Computed values

Compound	Symmetry	System	Method	Remark	Result
Ir3WO8	Immm, No. 71	-	MACE-MPA-0 (machine-learned potential)	-	shear modulus (Hill average) 80.38 GPa; Young's modulus (Hill average) 218.4 GPa; Poisson's ratio (Hill average) 0.359; longitudinal speed of sound in a polycrystal 5.815 km/s; transverse speed of sound in a polycrystal 2.730 km/s; elastic Debye temperature 406.5 K
KLaCl4	P4/mmm, No. 123	at the lattice parameters of KLaBr4	LDA+SOC	-	shear modulus (Hill average) 10.70 GPa; Young's modulus (Hill average) 25.91 GPa; elastic constant C11 42.11 GPa; elastic constant C12 17.15 GPa; elastic constant C13 1.67 GPa
MgCdZnHgS4	Pmm2, No. 25	-	PET-OMAD-S (machine-learned potential)	-	shear modulus (Hill average) 19.32 GPa; Young's modulus (Hill average) 52.53 GPa; Poisson's ratio (Hill average) 0.359; longitudinal speed of sound in a polycrystal 4.268 km/s; transverse speed of sound in a polycrystal 2.001 km/s; elastic Debye temperature 236.4 K
TiAg6Al6	Immm	-	PET-OMat-S (machine-learned potential)	-	shear modulus (Hill average) 36.52 GPa; Young's modulus (Hill average) 96.01 GPa; Poisson's ratio (Hill average) 0.314; longitudinal speed of sound in a polycrystal 4.667 km/s; transverse speed of sound in a polycrystal 2.428 km/s; elastic Debye temperature 310.6 K
Co3PtAl4	Pmmm, No. 47	-	HSE06	-	shear modulus (Hill average) 127.1 GPa; Young's modulus (Hill average) 315.0 GPa; Poisson's ratio (Hill average) 0.239; longitudinal speed of sound in a polycrystal 6.685 km/s; transverse speed of sound in a polycrystal 3.913 km/s; elastic Debye temperature 564.2 K
Ni7Ag	Fm-3m	-	EAM (force field)	-	shear modulus (Hill average) 63.91 GPa; Young's modulus (Hill average) 166.9 GPa; elastic constant C11 192.3 GPa; elastic constant C12 119.2 GPa; elastic constant C44 92.89 GPa; Poisson's ratio (Hill average) 0.306
NaRuBi2O6	R3, No. 146	-	SevenNet-l3i5 (machine-learned potential)	-	shear modulus (Hill average) 27.41 GPa; Young's modulus (Hill average) 71.69 GPa; elastic constant C11 125.1 GPa; elastic constant C12 76.44 GPa; elastic constant C13 33.97 GPa; elastic constant C33 68.62 GPa
Fe3CoPtNi7	Pmmm	-	MACE-MPA-0 (machine-learned potential)	-	shear modulus (Hill average) 100.7 GPa; Young's modulus (Hill average) 260.3 GPa; Poisson's ratio (Hill average) 0.293; longitudinal speed of sound in a polycrystal 5.903 km/s; transverse speed of sound in a polycrystal 3.193 km/s; elastic Debye temperature 467.8 K
HgBiP	R3m, No. 160	-	SevenNet-0 (machine-learned potential)	doubtful: it relaxed to a cell whose proportions differ from the given one's by over 8%	shear modulus (Hill average) 4.06 GPa; Young's modulus (Hill average) 11.52 GPa; elastic constant C11 43.03 GPa; elastic constant C12 21.86 GPa; elastic constant C13 16.99 GPa; elastic constant C33 26.70 GPa
Al4GaN4As	I-4m2	-	PET-MAD-S 1.6 (machine-learned potential)	-	shear modulus (Hill average) 82.20 GPa; Young's modulus (Hill average) 211.0 GPa; elastic constant C11 262.8 GPa; elastic constant C12 96.17 GPa; elastic constant C13 125.9 GPa; elastic constant C33 238.6 GPa
SrAg3	P6_3/mmc, No. 194	-	PBEsol	-	shear modulus (Hill average) 17.88 GPa; Young's modulus (Hill average) 47.17 GPa; energy relative to the R-3m structure -18.76 meV/atom; Poisson's ratio (Hill average) 0.319; longitudinal speed of sound in a polycrystal 3.051 km/s; transverse speed of sound in a polycrystal 1.572 km/s
CaSnCl6	R-3	-	PET-OMat-S (machine-learned potential)	-	shear modulus (Hill average) 11.00 GPa; Young's modulus (Hill average) 26.94 GPa; elastic constant C11 27.52 GPa; elastic constant C12 4.07 GPa; elastic constant C13 13.38 GPa; elastic constant C33 37.23 GPa